First-principles data

L10 PdMn (space group P4/mmm, tetragonal), [001] axis strained uniaxially by +1% by r²SCAN → net magnetic moment 0.00 μB per atom
Hg₄S₂SeTe (space group Cm, monoclinic), at the lattice parameters of Cd₄S₂SeTe by MACE-MPA-0 (machine-learned potential) → lowest optical phonon at the zone centre (negative if imaginary) 16.80 cm⁻¹
ZnBa₂F₆ (space group P-3m1, trigonal), +1.5% [0001] uniaxial strain, lateral dimensions fixed by mBJ → calculated band gap 7.51 eV
Ni₂Ta₂Y (space group I4/mmm, tetragonal) by GGA-PBEsol → lowest optical phonon at the zone centre (negative if imaginary) 41.78 cm⁻¹